Computed values

| Compound | Space group | Functional | Remark | ScPtSn–ScPdSn mixing energy (P-62m endmembers as reference) [meV atom⁻¹] |
|---|---|---|---|---|
| Sc$_3$Pd$_2$PtSn$_3$ intermetallic | P-6, #174 | r2SCAN | doubtful: the cell and its end members may not have kept one structure | -4.407 |